{"compound": "NaLiTaNbO6", "space_group": "C2", "method": "GGA-PBE", "mean distance d_avg of the 7 nearest atoms from the Na site [Å]": 2.509}